DFT results

DFT-r2SCAN predicts that a Zn atom (bonded to 4 O; 3.32 Å from the defect) at an O vacancy (charge 0; the missing O was bonded to 1 In and 2 Ga; nearest metals Ga at 1.5 Å, In at 1.7 Å, Ga at 2.5 Å, Zn at 3.3 Å and In at 3.4 Å) in amorphous InGaZnO₄ with a low mass density of 5.53 g cm⁻³ (remark: not checked against measurements; a learned potential made the glass; with the core hole its sign may differ) has an initial-state Zn 1s binding-energy shift (relative to its element's mean in the defect-free film) of -0.19 eV and an initial-state Zn 1s binding-energy shift (relative to the same atom without the defect) of -0.15 eV.
DFT-r2SCAN gives a Zn atom (bonded to 5 O; to 4 O without the defect; 2.65 Å from the defect) at interstitial H (charge +1; as a hydroxyl; nearest metals Zn at 2.5 Å, Zn at 2.6 Å, In at 2.7 Å, In at 2.8 Å and Ga at 2.9 Å) in amorphous In-Ga-Zn-O (In:Ga:Zn = 1:1:2) (remark: not checked against measurements; a learned potential made the glass; includes a lasting rearrangement of the glass; without the cell's charged background, about 0.2 eV higher per unit of positive charge; with the core hole its sign may differ) an initial-state Zn 1s binding-energy shift (relative to its element's mean in the defect-free film) of 0.01 eV and an initial-state Zn 1s binding-energy shift (relative to the same atom without the defect) of 0.00 eV.
DFT-r2SCAN gives a Zn atom (neighbours O at 1.94, 1.97 and 2.03 Å; H at 1.67 Å; nearest metal Zn at 2.78 Å; 1.67 Å from the defect) at an O vacancy holding two H (charge +2; as one H on metal and a hydroxyl; the missing O was bonded to 4 Zn; nearest metals Zn at 2.0 Å, Zn at 2.3 Å, Zn at 2.3 Å, Zn at 2.3 Å and Zn at 3.5 Å) in amorphous In-Ga-Zn-O (In:Ga:Zn = 1:1:4) (remark: not checked against measurements; a learned potential made the glass; without the cell's charged background, about 0.2 eV higher per unit of positive charge; with the core hole its sign may differ) an initial-state Zn 1s binding-energy shift (relative to its element's mean in the defect-free film) of 0.65 eV and an initial-state Zn 1s binding-energy shift (relative to the same atom without the defect) of 0.82 eV.
DFT-r2SCAN gives a Zn atom (bonded to 4 O; 3.30 Å from the defect) at interstitial H (charge -1; as H on metal; nearest metals In at 1.9 Å, In at 2.0 Å, Zn at 3.1 Å, Zn at 3.3 Å and Zn at 3.5 Å) in amorphous In-Ga-Zn-O (In:Ga:Zn = 2:1:2) (remark: not checked against measurements; a learned potential made the glass; usually not the lowest form at this charge; includes a lasting rearrangement of the glass; without the cell's charged background, about 0.2 eV higher per unit of positive charge; with the core hole its sign may differ) an initial-state Zn 1s binding-energy shift (relative to its element's mean in the defect-free film) of 0.08 eV and an initial-state Zn 1s binding-energy shift (relative to the same atom without the defect) of 0.03 eV.